First-principles data

According to r2SCAN, In2O3 (Ia-3) with Mo on 3.12% of the In sites (9.5×10²⁰ cm⁻³) (periodic array of neutral dopants, site beside 6 O, at the undoped r2SCAN lattice, site symmetry -3, no spin-orbit coupling) (remark: the same calculation in HSE06 missed its lab check; another form is close in energy, and other methods may prefer it; dopant states pin the Fermi level, so the carrier count is an estimate) has an EF − EV of 2.272 eV and an optical band gap widening of 0.621 eV.
At the r2SCAN level, W-doped InGaZnO₄ (R3m, 6.25% of Ga sites, 7.7×10²⁰ cm⁻³) (Ga and Zn in different layers, q = 0 dopant with periodic images, r2SCAN lattice of the undoped host, site point group 3m, no SOC) (remark: the same calculation in HSE06 missed its lab check; another form is close in energy, and other methods may prefer it) shows an EF − EV of 2.760 eV, an optical band gap widening of 1.016 eV, an electron optical mass of 0.398 m₀ and an unscreened free-carrier plasma energy of 1.63 eV.
According to r2SCAN, bulk AlP (F-43m) in which Sn substitutes for 6.25% of the Al (N_Sn = 1.5×10²¹ cm⁻³) (neutral dopants in a periodic supercell, undoped r2SCAN lattice parameters, without SOC) (remark: the same calculation in HSE06 missed its lab check; the Fermi level is uncertain) has an EF − EV of 2.371 eV.
According to LAK on r2SCAN geometries, anatase-phase TiO₂ (space group I41/amd) with 0.781% of the O atoms replaced by F (4.6×10²⁰ cm⁻³) (neutral dopants in a periodic supercell, undoped r2SCAN lattice parameters, without SOC) (remark: the same calculation in HSE06 missed its lab check) has an EF − EV of 2.979 eV, an electron optical mass of 0.821 m₀ and an unscreened free-carrier plasma energy of 0.876 eV.
According to TASK on r2SCAN geometries, bulk AlSb (F-43m) in which S substitutes for 6.25% of the Sb (N_S = 1.1×10²¹ cm⁻³) (regular array of uncharged dopant atoms, r2SCAN+rVV10-optimized cell of the undoped host, spin-orbit effects omitted) (remark: the same calculation in HSE06 missed its lab check; the band is ill-defined, so it's taken as rigid; dopant states pin the Fermi level, so the carrier count is an estimate) has an EF − EV of 2.237 eV.